First-principles data

Within r²SCAN molecular dynamics, one impact of a neutral 25 eV Ar atom on bare Si(111), with adatoms and rest atoms (2×2) (normal incidence, impact parameter 1.28 Å to Si (1.3 Å below the top) and 1.35 Å to another Si (1.8 Å below the top), slab at 0 K, depths below the host's highest atom, negative above it) (remark: one trajectory, not a mean) is found to have an instantaneous separation r between the projectile and its nearest neighbour at 1.2 fs of 3.78 angstrom, an instantaneous separation r between the projectile and its nearest neighbour at 7.1 fs of 3.17 angstrom, an instantaneous separation r between the projectile and its nearest neighbour at 13 fs of 2.60 angstrom, an instantaneous separation r between the projectile and its nearest neighbour at 19.2 fs of 2.09 angstrom, an instantaneous separation r between the projectile and its nearest neighbour at 25.9 fs of 1.76 angstrom and an instantaneous separation r between the projectile and its nearest neighbour at 27.4 fs of 1.75 angstrom.
One impact of a neutral 25 eV Ar atom on (0001) face of α-quartz SiO2 bearing 9.7 geminal Si–OH per nm², after 2.8 HCl per nm² were added (incident along the normal, on a line that passes 1.88 Å from Cl 2.1 Å above the top and 0.48 Å from H 0.6 Å above the top, slab at 0 K, depths below the host's highest atom, negative above it) was studied in r²SCAN molecular dynamics (remark: one trajectory, not a mean), where its instantaneous separation r between the projectile and its nearest neighbour at 1.2 fs equals 3.71 angstrom, its instantaneous separation r between the projectile and its nearest neighbour at 7.1 fs equals 3.17 angstrom, its instantaneous separation r between the projectile and its nearest neighbour at 13 fs equals 2.68 angstrom, its instantaneous separation r between the projectile and its nearest neighbour at 19 fs equals 2.30 angstrom, its instantaneous separation r between the projectile and its nearest neighbour at 25.1 fs equals 2.13 angstrom and its instantaneous separation r between the projectile and its nearest neighbour at 31.5 fs equals 1.85 angstrom.
One impact of a neutral 25 eV Ar atom on initially bare TiN(100), after adding 8.4 Cl per nm² (incident along the normal, on a line that passes 1.36 Å from Cl 2.2 Å above the top and 1.01 Å from N 0.3 Å below the top, slab at 0 K, depths below the host's highest atom, negative above it) was studied in r²SCAN molecular dynamics (remark: one trajectory, not a mean), where its instantaneous separation r between the projectile and its nearest neighbour at 41 fs equals 2.26 angstrom, its instantaneous separation r between the projectile and its nearest neighbour at 50.6 fs equals 1.95 angstrom, its instantaneous separation r between the projectile and its nearest neighbour at 56.1 fs equals 1.79 angstrom, its instantaneous separation r between the projectile and its nearest neighbour at 67.5 fs equals 2.14 angstrom, its instantaneous separation r between the projectile and its nearest neighbour at 114.2 fs equals 2.76 angstrom and its instantaneous separation r between the projectile and its nearest neighbour at 153.5 fs equals 3.38 angstrom.
One impact of a neutral 5 eV O atom on one-layer-thick 2D MoS2 (normal incidence, aimed 0.1 Å from the highest Mo atom, path passing 1.77 Å from one top S and 1.80 Å from another, slab at 0 K, depth below the host's highest atom (negative above)) was studied in r²SCAN molecular dynamics (remark: one trajectory, not a mean), where its instantaneous separation r between the projectile and its nearest neighbour at 1.2 fs equals 3.36 angstrom, its instantaneous separation r between the projectile and its nearest neighbour at 9.2 fs equals 2.85 angstrom, its instantaneous separation r between the projectile and its nearest neighbour at 17.3 fs equals 2.38 angstrom, its instantaneous separation r between the projectile and its nearest neighbour at 25.8 fs equals 1.99 angstrom, its instantaneous separation r between the projectile and its nearest neighbour at 35.2 fs equals 1.72 angstrom and its instantaneous separation r between the projectile and its nearest neighbour at 50 fs equals 1.44 angstrom.
One impact of a neutral 50 eV Ar atom on fluorinated monoclinic HfO2(-111) surface with 18.3 F atoms per nm² (normally incident, straight-line path 1.88 Å from one F at a height of 1.8 Å above the top and 1.18 Å from a second F at a height of 1.2 Å above the top, T_s = 0 K, depth positive into the host from its highest atom, negative above) was studied in r²SCAN molecular dynamics (remark: one trajectory, not a mean), where its instantaneous separation r between the projectile and its nearest neighbour at 30.8 fs equals 1.55 angstrom, its instantaneous separation r between the projectile and its nearest neighbour at 151.4 fs equals 2.57 angstrom, its instantaneous separation r between the projectile and its nearest neighbour at 271.1 fs equals 2.96 angstrom, its instantaneous separation r between the projectile and its nearest neighbour at 325.1 fs equals 2.91 angstrom and its instantaneous separation r between the projectile and its nearest neighbour at 397.1 fs equals 3.35 angstrom.
Within r²SCAN molecular dynamics, one impact of a neutral 5 eV Cl atom on reconstructed β-Si3N4(0001) surface, free of adsorbates (θ = 0°, aim point 0.1 Å from the topmost Si, impact parameter 0.10 Å to an Si 0.6 Å below the top and 1.66 Å to an N at the top, T = 0 K, depth positive below the host's top atom, negative above) (remark: one trajectory, not a mean) is found to have an instantaneous separation r between the projectile and its nearest neighbour at 119 fs of 2.08 angstrom, an instantaneous separation r between the projectile and its nearest neighbour at 161.2 fs of 2.45 angstrom, an instantaneous separation r between the projectile and its nearest neighbour at 203.3 fs of 2.13 angstrom and an instantaneous separation r between the projectile and its nearest neighbour at 245.4 fs of 2.23 angstrom.
Within r²SCAN molecular dynamics, one impact of a neutral 35 eV Ar atom on Mo(110)(2×1)-O at half-monolayer coverage, threefold-hollow sites (incident normal to the surface, aimed at a point 0.1 Å from the highest Mo atom, on a line 1.77 Å from O 1.1 Å above the top and 1.78 Å from O 1.1 Å above the top, slab at 0 K, depths below the host's highest atom, with negative values above it) (remark: one trajectory, not a mean) is found to have an instantaneous separation r between the projectile and its nearest neighbour at 33.9 fs of 2.18 angstrom, an instantaneous separation r between the projectile and its nearest neighbour at 43.3 fs of 2.68 angstrom, an instantaneous separation r between the projectile and its nearest neighbour at 52.4 fs of 2.91 angstrom, an instantaneous separation r between the projectile and its nearest neighbour at 61.5 fs of 2.96 angstrom, an instantaneous separation r between the projectile and its nearest neighbour at 79.6 fs of 3.24 angstrom and an instantaneous separation r between the projectile and its nearest neighbour at 88.6 fs of 3.53 angstrom.